Computed values

1. PtMgLa2O6 in R-3, No. 148, conduction electrons: r2SCAN + spin-orbit coupling thermoelectric power (TEP) at 900 K with doping of 1e+18 per cubic centimetre -788 μV/K, thermoelectric power (TEP) at 900 K with doping of 1e+19 per cubic centimetre -590 μV/K, thermoelectric power (TEP) at 900 K with doping of 1e+20 per cubic centimetre -392 μV/K, thermoelectric power (TEP) at 900 K with doping of 1e+21 per cubic centimetre -196 μV/K
2. AlCuGeTe4 in I-4, No. 82, evaluated at temperature T = 600 K: r2SCAN+rVV10 phonon thermal conductivity in the a direction inside one 100 nm grain 1.8 W/m·K, b-axis κph within one 100 nm crystallite 1.8 W/m·K, c-axis lattice thermal conductivity of a single 100 nm grain 1.6 W/m·K
3. Al2SiSe in I-42d, No. 122: r2SCAN + spin-orbit coupling S_undoped(900 K) -241 μV/K
4. Ga2MoO4(SeO3)2 in Pnma: DFT-r2SCAN one-dimensional rms displacement of Ga atoms at 0 K 0.038 Å, one-dimensional rms displacement of Mo atoms at 0 K 0.037 Å, one-dimensional rms displacement of Se atoms at 0 K 0.037 Å, one-dimensional rms displacement of O atoms at 0 K 0.059 Å
5. AuAgBaGeSe4 in C2, No. 5: r2SCAN+rVV10 and r2SCAN maximum energy harvesting figure of merit 1.1 GPa
6. NiB in Pnma, No. 62: DFT-r2SCAN Ni a-axis RMS displacement at 298 K 0.066 Å, √⟨u_b²⟩ of Ni at 298 K 0.068 Å, 298 K rms displacement ⟨u_c²⟩^(1/2) of nickel atoms 0.060 Å, B a-axis RMS displacement at 298 K 0.071 Å, √⟨u_b²⟩ of B at 298 K 0.062 Å, 298 K rms displacement ⟨u_c²⟩^(1/2) of boron atoms 0.068 Å
7. MnLaSbO in P4/nmm, No. 129, evaluated at temperature T = 600 K: DFT-r2SCAN upper cut-off frequency enclosing 50% of the integrated spectral thermal conductivity κ(ω) 51 1/cm, upper cut-off frequency enclosing 90% of the integrated spectral thermal conductivity κ(ω) 189 1/cm
8. Gd2ZnS2O14Te2 in P-1, No. 2: DFT-r2SCAN one-dimensional rms displacement of Gd atoms at 298 K 0.082 Å, one-dimensional rms displacement of Zn atoms at 298 K 0.093 Å, one-dimensional rms displacement of Te atoms at 298 K 0.085 Å, one-dimensional rms displacement of S atoms at 298 K 0.087 Å, one-dimensional rms displacement of O atoms at 298 K 0.111 Å